## Ba3La2Ce3O12 (P-62m)
DFT-r2SCAN results
mean atomic volume: 17 Å³/atom

## rhombohedral Mg3As2Te2Se4 (R-3m, rhombohedral), temperature: 600, bands: hse06, carriers: electrons, doping: 19
strained cells' levels (r2SCAN, without spin-orbit coupling) results
conduction-band deformation potential: 2.6 eV

## monoclinic CuCdAlTe3 (Cm, monoclinic)
r2SCAN+rVV10 results
formation enthalpy: -0.4 eV/atom

## tetragonal LaCu2Ga8 (I4/mmm, tetragonal), (103) surface plane
DFT-r2SCAN results
surface energy σ: 0.9 J m⁻²